First-principles data

With RPA@r2SCAN, we obtain for SnPtRhSc (space group I-4m2, no. 119) an E<sub>form</sub> of -0.9 eV per atom. With HSE12s+SOC, we obtain for Sc4BiSe3 (space group I4/mmm) an atomic volume of 22 Å3/atom. With BEEF-vdW, we obtain for CoTaScSi<sub>2</sub> (space group C2/m, no. 12) (P = 2 GPa) a calculated band gap E<sub>g</sub> of 0.0 eV. With HSE06, we obtain for ScAuAl (space group P-62c) (-0.8% biaxial strain in the (10-10) plane) a calculated band gap E<sub>g</sub> of 0.0 eV. Calculations on MoNbTi<sub>2</sub>S<sub>8</sub> (space group Pmm2, no. 25) with rev-vdW-DF2 (remark: doubtful) yield an optical constant k at λ = 589 nm of 0.936. With r²SCAN, we obtain for Ti<sub>2</sub>LaBaN<sub>5</sub> (space group P4/mmm, no. 123) a cell parameter a of 3.976 angstrom, a c-axis lattice parameter of 8.140 angstrom, a theoretical density of 5.703 g/cm3, a mean distance to the closest neighbouring atom of 2.146 angstrom, a minimum first-shell coordination distance d<sub>min</sub> of N of 1.904 angstrom and a longest N–X distance (X = first-shell neighbor) of 2.048 angstrom. Calculations on Ti3NbNi2 (space group P4/mmm) with PBEsol (remark: without LO-TO splitting) yield a highest optical phonon frequency at Γ of 300 cm-1. Calculations on HfMnRhFe (space group F-43m) with PBEsol yield a density of electronic states g(E) within roughly 0.2 eV on either side of the Fermi level of 0.660 states/eV per atom, a mean magnitude of the group velocity on the Fermi surface of 2.302 10⁵ m/s, a spin polarization P close to the Fermi level of 50.25 % and a largest local spin magnetic moment μ<sub>spin</sub> of 3.136 μB. Calculations on Na2SeO4 (space group Cmcm) (-1.5% uniaxial strain along [010]) with HSE06@PBE yield a calculated minimum direct energy gap of 5.694 eV. Calculations on ordered Sr<sub>0.5</sub>Ca<sub>0.5</sub>AgO<sub>2</sub> (space group P-1, no. 2) with PBEsol yield a calculated band gap E<sub>g</sub> of 0.3 eV. With PET-OMat-S+D3(BJ) (machine-learned potential), we obtain for LaHI<sub>2</sub> (space group P6<sub>3</sub>/mmc, no. 194) an incompressibility of 26 GPa. With HSE06, we obtain for NaRbCsAs (space group P6<sub>3</sub>mc, no. 186) (P = 1 GPa) a cell parameter a of 5.365 angstrom, a c-axis lattice parameter of 11.63 angstrom, a theoretical density of 3.623 g/cm3, a mean distance to the closest neighbouring atom of 3.357 angstrom, a minimum first-shell coordination distance d<sub>min</sub> of Rb of 3.576 angstrom and a longest Rb–X distance (X = first-shell neighbor) of 4.011 angstrom. Calculations on CSe<sub>2</sub> (space group Pbcn, no. 60) (P = 6 GPa) with rVV10 (remark: doubtful) yield a harmonic mean of the directional hole effective masses of 0.349 mₑ. Calculations on BiLaO<sub>4</sub> (space group C2/c, no. 15) ([010] axis strained uniaxially by +1%) with MACE-MPA-0 (machine-learned potential) yield an elastic strain energy of 0.524 meV atom⁻¹ and a σ<sub>uniaxial</sub> (tensile > 0) of 1.082 GPa. With optPBE-vdW, we obtain for RhBaTeO<sub>6</sub> (space group P312, no. 149) a magnetic moment per atom of 0.1 Bohr magnetons per atom. With evGW@r2SCAN, we obtain for AlScIn<sub>2</sub>O<sub>6</sub> (space group C2/m, no. 12) a calculated band gap E<sub>g</sub> of 3.7 eV. With AM05, we obtain for Pb<sub>4</sub>SrSe<sub>4</sub>S (space group Immm, no. 71) a calculated band gap E<sub>g</sub> of 1.0 eV. With PBEsol, we obtain for Al<sub>3</sub>CuCo (space group I4mm, no. 107) an atomic volume of 13 Å3/atom. Calculations on Ni<sub>2</sub>Pt<sub>3</sub>Ti<sub>5</sub>Ge<sub>5</sub> (space group C2, no. 5) (P = 15 GPa) with HSE12 yield a calculated band gap E<sub>g</sub> of 1.2 eV. With HSE06+D3, we obtain for Sc<sub>2</sub>H<sub>2</sub>ClBr<sub>3</sub> (space group P3m1, no. 156) a cell parameter a of 3.556 angstrom, a c-axis lattice parameter of 13.96 angstrom, a theoretical density of 3.989 g/cm3 and a mean distance to the closest neighbouring atom of 2.388 angstrom. With HSE06, we obtain for MnZrTe<sub>4</sub> (space group P-3m1, no. 164) (keeping the TiMnTe<sub>4</sub> lattice) a largest local spin magnetic moment μ<sub>spin</sub> of 3.877 μB. With HSE06, we obtain for orthorhombic BeSiN2 (space group Pna21) (-1.5% biaxial strain in the (001) plane) a longest Si–X distance (X = first-shell neighbor) of 1.744 angstrom and a strain along the (001) plane normal of 0.453 %. With vdW-DF-cx, we obtain for GaSb<sub>2</sub>Se (space group R3m, no. 160) (shear strain of +1.8% between the [0001] and [11-20] directions) a calculated band gap E<sub>g</sub> of 0.0 eV. Experimentally, unstrained Bi2Se3 (trigonal, R-3m) has an electron mass of 0.15 m_e (density-of-states). With PBEsol, we obtain for orthorhombic Bi<sub>2</sub>Se<sub>3</sub> ((001) biaxial strain, ε = -0.75%) an electron band mass of 0.20 mₑ.